DFT results

At the ωB97M-V/SMD//B3LYP-D4 level, the aqueous cleavage of the Ga-O bond of Ga(OH)2(H2O)-OGa(OH)2(H2O) (a cluster model of Ga2O3) by acid hydrolysis with H3O⁺ (3 further explicit waters, etchant at 1 mol/L, hydrolysis) (remark: this method missed its lab check; the metal has fewer neighbors than in many solids, so may react far more easily than its film; the metal may hold too few waters; ωB97M-V's barriers on metals are below measured ones; forms with a further bridge, which can be much lower, were left out) shows a gas-phase electronic part of the Gibbs energy barrier at 25 °C of 77.0 kJ/mol, a continuum solvation part of the Gibbs energy barrier at 25 °C of -34.5 kJ/mol, a zero-point part of the Gibbs energy barrier at 25 °C of -4.7 kJ/mol, a thermal enthalpy part of the Gibbs energy barrier at 25 °C of -4.1 kJ/mol and an entropic (-TΔS) part of the Gibbs energy barrier at 25 °C of 8.1 kJ/mol. At the ωB97M-V/SMD//B3LYP-D4 level, the breaking of the Ge-O bond by H3PO4(aq) in germanium silicate modeled as the cluster GeF3-OSi(OH)3 (3 further explicit waters, etchant at 1 mol/L, associative path) (remark: this method missed its lab check) shows a gas-phase electronic part of the Gibbs energy barrier at 25 °C of 33.9 kJ/mol, a continuum solvation part of the Gibbs energy barrier at 25 °C of 11.6 kJ/mol, a zero-point part of the Gibbs energy barrier at 25 °C of 7.4 kJ/mol, a thermal enthalpy part of the Gibbs energy barrier at 25 °C of -2.5 kJ/mol and an entropic (-TΔS) part of the Gibbs energy barrier at 25 °C of 4.1 kJ/mol.